DFT results

r²SCAN predicts that Sr substituting for Mg in MgCo2P2 (I4/mmm) (1 in 5) has a substitution energy of -0.79 eV.

r²SCAN predicts that V substituting for Mo in MoCu (P4/mmm) (1 in 16) has a substitution energy of -0.31 eV.